DFT results

Calculations on the (001) facet of tetragonal lanthanum orthotantalate (LaTaO4) (I41/a, tetragonal) (5.7 Å slab) with N12-SX yield a calculated direct gap Eg,dir of 6.136 eV. Calculations on the point defect Al_Si (site 2 of 2) in tetragonal LuSi2NbO8 (I-4, tetragonal) (1-in-8 replacement) with r2SCAN meta-GGA yield a net spin magnetisation per cell of 1 μ_B and a largest on-site spin moment of 0.080 μ_B. With optPBE-vdW, we obtain for L12 TiRh3 a DOS within ~0.4 eV of EF of 0.928 states/eV per atom. Calculations on Cd substituting for Cu (site 2 of 4) in Ni2Cu4Al (R3m) (6.25% Cd) with r2SCAN meta-GGA yield a DOS within ~0.4 eV of EF of 0.618 states/eV per atom, a degree of spin polarisation around EF of -27.88 %, a net spin magnetisation per cell of 1.916 μ_B and a largest on-site spin moment of 0.517 μ_B.